SnNiC2O6 (R-3, rhombohedral)
functional: PBE+U
a-axis lattice constant: 4.912 Å
c-axis length: 16.78 Å

Ba2FeVO6 (P4/mmm, tetragonal)
functional: PBE
formation energy per atom: -2.32 eV per atom

Mn3ZnFe8O16 (R3m, rhombohedral)
functional: PBE+U
formation energy per atom: -1.82 eV per atom

MnCoAlSi (F-43m, cubic)
functional: vdW-DF-C09
bulk modulus B: 216 GPa

CaSrNb2O6 (P4/mmm)
functional: LAK
remark: doubtful
density of states within about 0.2 eV of the Fermi energy: 0.254 states/eV per atom

ZrTaW4N6 (P3m1, trigonal)
functional: PBEsol
density of states within about 0.4 eV of the Fermi energy: 0.426 states/eV per atom

NbGe3 (Pm-3n, cubic)
functional: PET-OMat-S (machine-learned potential)
remark: without LO-TO splitting
highest optical phonon frequency at Γ: 256 1/cm

Pb2ZnF6 (I4/mmm, tetragonal)
functional: r²SCAN+rVV10
average volume per atom: 13.5 Å³/atom

V7Os6C8 (P6/m, hexagonal)
functional: PBE
magnetization M: 0.00 Bohr magnetons per atom

Cs2AgScCl6 (P-3m1, trigonal)
functional: PET-OMat-S (machine-learned potential)
remark: without LO-TO splitting
highest optical phonon frequency at Γ: 276 1/cm

ordered NbAs0.25P0.75 (Pmm2, orthorhombic)
functional: PBEsol
distance from P to its farthest first-shell neighbor: 2.538 Å

fcc indium
functional: WC
density of states within about 0.2 eV of the Fermi energy: 0.454 states/eV per atom
mean magnitude of the group velocity on the Fermi surface: 14.60 10⁵ m/s
single-crystal elastic constant C12: 44.11 GPa

CuNi5O8 (R-3m, rhombohedral)
functional: PBE+U
maximum local spin moment: 2.000 μB

Cd3Mg4O7 (Imm2, orthorhombic), +1% uniaxial strain along [010]
functional: r2SCAN
distance from Cd to its farthest first-shell neighbor: 2.222 Å
mean strain normal to the load axis: -0.369 %

KInS2 (R-3m, rhombohedral)
functional: PBEsol
calculated Eg (direct): 2.151 eV

sodium sulfide (Na2S) (Fm-3m, cubic)
functional: PBEsol+D3(BJ)
lowest zone-center optical phonon frequency (negative if imaginary): 214.5 1/cm

ordered Mg0.5Zn0.5S0.75Se0.25 (P3m1, trigonal)
functional: PBE
calculated Eg (direct): 1.950 eV

ordered Mg0.25Cd0.75Se0.5Te0.5 (P3m1, trigonal)
functional: PET-OMat-S (machine-learned potential)
average volume per atom: 32.5 Å³/atom

FeSnVO6 (P42nm)
functional: PBE+U
a-axis lattice constant: 4.688 Å
c-axis length: 9.157 Å

EuIn2As2 (P63/mmc, hexagonal), +2% uniaxial strain along [1-100]
functional: MACE-MPA-0 (machine-learned potential)
ΔE vs. the undeformed cell: 2.182 meV/atom
uniaxial tensile stress (negative in compression): 1.223 GPa

MoCoAl10 (R-3), +2.4% biaxial strain in the (0001) plane
functional: WC
density of states within about 0.4 eV of the Fermi energy: 0.468 states/eV per atom

wurtzite cadmium telluride
functional: r2SCAN
electron band mass: 0.09 m0
experiment: CdTe (F-43m): electron mass = 0.1 m_e (298 K)

ordered PdNiSi0.5Ge1.5 (Pm, monoclinic), -1% biaxial strain in the (001) plane
functional: r²SCAN+rVV10
density of states within about 0.2 eV of the Fermi energy: 0.316 states/eV per atom

SbNbS4 (P-6m2), +2% biaxial strain in the (0001) plane, other dimensions held
functional: PBE+D3(BJ)
remark: without LO-TO splitting
highest optical phonon frequency at Γ: 360 1/cm